[r2SCAN+rVV10//rev-vdW-DF2] reaction 4 Zn(C2H5)2(g) + MoI4(g) → Mo(s) + 4 Zn(C2H5)I(g) + 4 C2H4(g) + 2 H2(g) (remark: this method missed its lab check, putting depositions too far uphill): electronic energy of reaction = 0.30 eV, ΔG at 200 °C with each gas at 1 bar = -3.45 eV, ΔG at 300 °C with each gas at 1 bar = -4.12 eV, ΔG at 400 °C with each gas at 1 bar = -4.78 eV